GFN1-xTB (tight binding) gives AlGa3PAs3 in R3m a mean atomic volume of 23.0 Å^3/atom.
DFT (PBEsol) predicts that PbHf in Pm-3m has a density of 14.17 g/cm^3, an average distance from each atom to its closest neighbor of 3.085 Å, a cell length a of 3.562 Å and a mean distance between the hafnium site and the 8 closest atoms of 3.085 Å.
DFT (PBE) gives TiHf4C2N3 in R3m (+1.5% uniaxial strain along [0001]) a computed band gap of 0.00 eV.
DFT (PBEsol) predicts that shandite Pb2Ni3S2 (-1% biaxial strain in the (0001) plane) has a strain-induced change in total energy of 1.448 meV atom⁻¹ and a mean in-plane normal stress in the tension-positive convention of -1.170 GPa.
MACE-MPA-0 (machine-learned potential) predicts that B2 YAu in Pm-3m has a Voigt–Reuss–Hill shear modulus of 32.96 GPa, a Young's modulus (Voigt–Reuss–Hill average) of 87.29 GPa, a c11 of 126.5 GPa, a c12 of 60.77 GPa, a c44 of 33.04 GPa and a Hill-averaged Poisson ratio of 0.324.
DFT (PBE) gives delta-ZrH2 in Fm-3m an E_f of -0.58 eV per atom. In the lab, ZrH2 (I4/mmm) shows a formation enthalpy of -40.4 kcal/mol (single crystal, 298.15 K).
DFT (PBEsol) predicts that Ni3Cs2P2I2 in Fmm2 (at 2 GPa) has a mean atomic volume of 25.5 Å^3/atom.
r2SCAN meta-GGA predicts that α-CoSO4 (+2.4% biaxial strain in the (100) plane) has a first-shell S bond distance (max.) of 1.498 Å and a strain perpendicular to the (100) plane of -1.384 %.